La8IrAs3Te4 (space group R-3m, no. 166)
functional: r2SCAN+rVV10
nearest neighbours (La–Ir): 2.94 Å
nearest neighbours (La–As): 3.05 Å
nearest neighbours (La–Te): 3.27 Å